compound & space group & case & functional & remark & result \\
\hline
tetragonal AlRu2Sc3(110) slab & P4/mmm, no. 123 & 6.9 Å thin film & r2SCAN & - & workfunction 4.2 eV \\
triclinic ordered Sn0.5Ge0.5Se0.875S0.125 & P1, no. 1 & - & r2SCAN+rVV10 & - & average nearest-neighbor distance around Se (CN = 3) 2.669 Å \\
monoclinic CaLaGeSn & C2, no. 5 & - & HSE03 & - & calculated bandgap energy 0.0 eV \\
tetragonal Cu5Au4Pt & P4/mmm, no. 123 & - & r2SCAN+rVV10+SOC & - & density of states within about 0.2 eV of the Fermi energy 0.316 states/eV per atom \\
germanium(II) sulfide & - & sheet & HISS & doubtful & conduction band minimum below the vacuum level 3.8 eV \\
rhombohedral Mo4W4Si12GeC19 & R3m, no. 160 & - & r2SCAN & - & a-axis lattice constant 6.237 Å; c 41.70 Å \\
Tl2SeI4 & I4/mmm & neutral O interstitial, 28-atom cell, from the pure elements & LDA & - & formation enthalpy -1.1 eV \\
tetragonal CuAu4 & I4/mmm, no. 139 & neutral Au vacancy defect (Vac(Au)) (next to 8 Au and 4 Cu), supercell size: 25 atoms & PBEsol & - & density of states within about 0.4 eV of the Fermi energy 0.275 states/eV per atom \\
tetragonal Al2Ga8Zn & P4/mmm, no. 123 & neutral Ga vacancy defect (Vac(Ga)) (site 2 of 3), supercell size: 33 atoms & r2SCAN & - & average outward displacement of the defect's nearest neighbors -0.096 Å; max. displacement of host atoms 0.162 Å \\
cubic caesium silver iron chloride & Fm-3m, no. 225 & - & EV93 & not the ground state & magnetization M 0.5 Bohr magnetons per atom \\
rhombohedral vanadium(IV) selenide & R3m, no. 160 & - & r2SCAN+rVV10 & - & magnetization M 0.3 Bohr magnetons per atom \\
tetragonal Mo4W2Nb & I4mm, no. 107 & - & PBEsol & - & V/N 16 Å3/atom \\
tetragonal AlB2P2As & I-4m2, no. 119 & - & PBEsol & - & elastic stiffness c13 74.10 GPa; elastic stiffness c33 248.2 GPa; elastic stiffness c44 98.75 GPa; Voigt-Reuss-Hill Poisson ratio ν_VRH 0.212; Vickers hardness HV from an empirical formula 13.30 GPa; longitudinal sound velocity vl (polycrystalline) 8.380 km/s \\
monoclinic HfCu2Se2Te(110) slab & C2/m, no. 12 & 7.7 Å thin film & HSE06 & - & ⟨dNN⟩ 2.433 Å; film thickness (nucleus to nucleus) 8.162 Å; shortest nearest-neighbor distance 2.359 Å \\
tetragonal MgCs2I4 & I4/mmm, no. 139 & neutral Mg vacancy defect (Vac(Mg)), supercell size: 35 atoms & r2SCAN & - & average outward displacement of the defect's nearest neighbors 0.079 Å; max. displacement of host atoms 0.207 Å \\
L12 AuCu3 & Pm-3m & Al substituting for Cu, 1 in 24 & AM05 & doubtful & density of states within about 0.4 eV of the Fermi energy 0.306 states/eV per atom \\
hexagonal aluminium monoselenide & P6_3mc, no. 186 & As-for-Se substitution (As(Se)) (site 4 of 4), 1 in every 24 substituted & SevenNet-0 (machine-learned potential) & doubtful: it includes the strain energy of another functional's geometry & substitution energy 1.5 eV \\
Zr3GeO8 & P-43m & - & HISS & doubtful: the cell and its end members may not have kept one structure & ΔH_mix relative to GeO2 (Pbcn) and ZrO2 (Pbcn) -51.93 meV per atom \\
monoclinic ordered In0.5Ga0.5Se0.625Te0.375 & Pm, no. 6 & neutral Te on the Se site (Te(Se)) (site 2 of 5), 32-atom host supercell, chemical potentials taken from the elemental phases & PBEsol+D3(BJ) & doubtful: it includes the strain energy of another functional's geometry & formation enthalpy 0.4 eV \\
cubic PdNa2H6 & Fm-3m, no. 225 & - & r2SCAN-L & doubtful: it includes the strain energy of another functional's geometry & formation energy -0.2 eV atom⁻¹ \\
La4GaSb & C2/c & neutral La-on-Sb antisite, 24-atom cell, from the pure elements & PET-OMAD-S (machine-learned potential) & - & formation enthalpy 3.1 eV \\
ordered Hf0.5Ti0.5PtSe4 & - & Nb-for-Pt substitution (Nb(Pt)) (site 1 of 2) in a sheet, 1 in every 4 substituted & PBEsol+SOC & - & total magnetic moment per cell 0.998 Bohr magnetons; largest single-site spin moment (m_max) 0.330 Bohr magnetons; magnitude of the largest atomic orbital magnetic moment 0.007 Bohr magnetons \\
ordered Hg0.5Zn0.5S & - & (110) film, about 8 Å thick, orientation given in the ordered crystal's axes, with tellurium in place of the outermost sulfur & vdW-DF2 & - & conduction band minimum below the vacuum level 4.3 eV \\
orthorhombic ZnCaBaTe3 & Cmcm, no. 63 & neutral Zn vacancy defect (Vac(Zn)), supercell size: 36 atoms & r2SCAN & - & average outward displacement of the defect's nearest neighbors -0.019 Å; max. displacement of host atoms 0.126 Å \\
tetragonal ordered Sn0.4Si0.6 & I-4m2, no. 119 & Bi-for-Sn substitution (Bi(Sn)) (site 2 of 3), 1 in every 12 substituted & r2SCAN+SOC & - & substitution energy 1.3 eV \\
orthorhombic Y4CSeS & Imma, no. 74 & - & PET-OMAD-S (machine-learned potential) & - & B0 69 GPa \\
hexagonal GaTa4C3 & P6_3/mmc, no. 194 & Si-for-Ga substitution (Si(Ga)), x_Si = 25% & LDA & - & density of states within about 0.4 eV of the Fermi energy 0.321 states/eV per atom \\
Cs2Ge3Te5 & C2/m & - & HSE06 & - & calculated lowest direct bandgap 0.429 eV \\
monoclinic In3AuSr2 & Cm, no. 8 & - & r2SCAN & - & shortest nearest-neighbor distance 2.824 Å \\
MnAl & I41/amd & (101) surface, 6.6 Å film & AM05 & - & workfunction 3.5 eV \\
rhombohedral indium(II) telluride & R-3m, no. 166 & sheet, 2 ML & HSE06+D3 & - & electron effective mass 0.13 m_0 \\
trigonal Cu3AgTi2(11-20) slab & P3m1, no. 156 & 4.0 Å thin film & PBEsol & - & surface formation energy 1.6 J/m2 \\